Simulation summary

| Crystal | System | Method | Result |
|---|---|---|---|
| transition structure for formation of Ti(C₂H₅)I₃ and Zn(C₂H₅)I via gas-phase ligand exchange of TiI₄ with Zn(C₂H₅)₂ | via the spin-singlet route | ωB97X-D3(BJ) | distance between the Ti and I atoms of the bond being broken 2.52 Å; MBO of the breaking Ti–I bond 1.25; distance between the Zn and C atoms of the bond being broken 1.98 Å; MBO of the breaking Zn–C bond 0.94; forming Ti–C bond length 3.22 Å; BO_Mayer(Ti–C) of the forming bond 0.09 |
| the gas-phase protolysis TiF4 + HI → TiF3I + HF | - | ωB97X-D3(BJ) | length of the newly formed Ti–I bond in the first product 2.52 Å; Ti–I Mayer bond order in the first product (new bond) 1.19; Hirshfeld charge of Ti in the first product 0.66 e; r_H–F (new bond in product 2) 0.93 Å; H–F Mayer bond order in the second product (new bond) 0.97 |
| vapor-phase conversion of TiI₄ and CH₃ into TiI₃ and CH₃I by an abstraction mechanism | - | ωB97X-D3(BJ) | Ti–I bond distance (reacting bond, first reactant) 2.49 Å; Mayer bond order of the reacting Ti-I bond in the first reactant 1.33; Hirshfeld charge q_Ti in reactant 1 0.17 e |
| vapor-phase SiH₂ insertion into a bond of TiI₄ producing Ti(SiH₂I)I₃ | - | ωB97X-D3(BJ) | Ti–I bond distance (reacting bond, first reactant) 2.49 Å; Mayer bond order of the reacting Ti-I bond in the first reactant 1.33; Hirshfeld charge q_Ti in reactant 1 0.17 e |
| homogeneous gas-phase conversion of TiI₄ to Ti(N(CH₃)₂)I3 by ligand exchange with Al(N(CH₃)₂)3 releasing Al(N(CH₃)₂)2I | - | ωB97X-D3(BJ) | Ti–I bond distance (reacting bond, first reactant) 2.49 Å; Mayer bond order of the reacting Ti-I bond in the first reactant 1.33; Hirshfeld charge q_Ti in reactant 1 0.17 e; r(Al-N) for the reacting bond of reactant 2 1.78 Å; Al–N Mayer bond order in the second reactant (reacting bond) 1.11; q(Al) (Hirshfeld, second reactant) 0.58 e |
| transition state of the gas-phase ligand exchange TiI4 + SiH3N(CH3)2 → Ti(N(CH3)2)I3 + SiH3I | on the singlet potential energy surface | ωB97X-D3(BJ) | distance between the Ti and I atoms of the bond being broken 2.75 Å; MBO of the breaking Ti–I bond 0.70; distance between the Si and N atoms of the bond being broken 2.04 Å; MBO of the breaking Si–N bond 0.56; forming Ti–N bond length 2.06 Å; BO_Mayer(Ti–N) of the forming bond 0.68 |